Calculated properties

When Pd₂₃Pt₆Sb (space group I4/mmm, #139) is calculated with r2SCAN meta-GGA, the Pd-projected spin moment magnitude from a calculation with spin-orbit coupling is 0.14 Bohr magnetons, the Pt-projected spin moment magnitude from a calculation with spin-orbit coupling is 0.14 Bohr magnetons and the net spin moment with SOC is 3.87 μB per formula unit.
When FeSb2O6 (space group P42/mnm) is calculated with r2SCAN meta-GGA, the Fe-projected spin moment magnitude from a calculation with spin-orbit coupling is 3.55 Bohr magnetons and the net spin moment with SOC is 4.17 μB per formula unit.
We ran r2SCAN+U on Sr3Fe3TaSi2O14 (space group P321) and found that its Fe-projected spin moment magnitude from a calculation with spin-orbit coupling is 3.82 Bohr magnetons and its net spin moment with SOC is 5.00 μB per formula unit.
When Sr₂MgIrO₆ (space group Fm3̄m, #225) is calculated with r2SCAN meta-GGA, the Ir-projected spin moment magnitude from a calculation with spin-orbit coupling is 1.03 Bohr magnetons and the O-projected spin moment magnitude from a calculation with spin-orbit coupling is 0.15 Bohr magnetons.